compound & symmetry & system & functional & remark & result \\
\hline
Ni2Cu3CoMn2 & Fmmm, orthorhombic & - & PBEsol & - & mass density 8.830 g/cm³; average nearest-neighbour interatomic distance 2.494 Å; a 6.896 Å; lattice parameter b 7.212 Å; lattice parameter c 7.213 Å; mean Co–neighbor distance (12 nearest neighbors) 2.513 Å \\
In2AgAu6 & - & (100)-oriented slab, thickness ≈ 9 Å, Cd substituted for the outermost In & r2SCAN & doubtful & N(E) within ~0.2 eV of EF 0.296 states/eV per atom \\
MgSnCoF6 & P312 & - & CHGNet 0.3.0 (machine-learned potential) & - & lowest ω_opt(Γ) (< 0 if imaginary) 16.10 cm^-1 \\
Sn2Ge3 & Cm, monoclinic & neutral antisite germanium on the tin sublattice (GeSn) (site 1 of 4), periodic cell with 30 atoms & HSE06 & - & N(E) within ~0.4 eV of EF 0.034 states/eV per atom \\
La6NSe3S2 & C2/m, monoclinic & neutral lanthanum-site vacancy (VLa) (site 2 of 2), 36-atom cell, chemical potentials of the pure elements & PBEsol & - & formation enthalpy 2.84 eV \\
ScPtGaAl & Cmc21 & - & PBEsol & - & N(E) within ~0.4 eV of EF 0.404 states/eV per atom \\
GaIr2Ca2Si & P4mm, tetragonal & neutral antisite silicon on the gallium sublattice (SiGa), periodic cell with 24 atoms & rev-vdW-DF2 & - & N(E) within ~0.4 eV of EF 0.437 states/eV per atom \\
MgCaSrAsSb & Cmc21, orthorhombic & (100) surface plane, 9.0 Å thick layer & LDA & doubtful: it includes the strain energy of another functional's geometry & surface formation energy 0.98 J/m2 \\